DFT results

La4TeSe2S5 [P1] by PBEsol => energy of mixing from La4Se3S5 and La4Te3S5 in the P1 structure 34.13 meV/atom